formula & symmetry & theory & G-modulus [GPa] & Young's modulus [GPa] \\
\hline
orthorhombic Zr$_3$NiO & Cmcm & DFT (r2SCAN) & 75 & 194 \\
IrSb & P63/mmc & DFT (r2SCAN) & 67 & 178 \\
Fe3Sn2Ge3 & P-1 & DFT (r2SCAN) & 25 & 69 \\
monoclinic BaAuO$_2$ & C2/m & DFT (r2SCAN) & 26 & 71 \\
pyrophanite (MnTiO3) & R-3 & r²SCAN+U & 69 & 183 \\
monoclinic V$_6$O$_{13}$ & C2/m & r²SCAN+U & 74 & 194 \\
cubic MgWRu$_2$ & Fm$\bar{3}$m & DFT (r2SCAN) & 127 & 326 \\
LaNiAs2 & I-4m2 & DFT (r2SCAN) & 60 & 149 \\
tetragonal Cu$_2$ZnSiTe$_4$ & I$\bar{4}$ & r²SCAN+rVV10 & 28 & 73 \\
NaCo4B4 (sodium cobalt boride) & #86 & DFT (r2SCAN) & 126 & 313 \\
cubic LiMgAs & F$\bar{4}$3m & DFT (r2SCAN) & 6 & 17 \\
tetragonal Ba$_3$Sc$_2$O$_5$Cl$_2$ & I4/mmm & DFT (r2SCAN) & 41 & 104 \\
perovskite CaTcO$_3$ & - & DFT (r2SCAN) & 91 & 236 \\
O3-NaVO$_2$ & - & DFT (r2SCAN) & 85 & 208 \\
monoclinic Mn$_6$N & C2/m & DFT (r2SCAN) & 69 & 163 \\
Mg2Cd2TeSe3 & C2 & DFT (r2SCAN) & 16 & 42 \\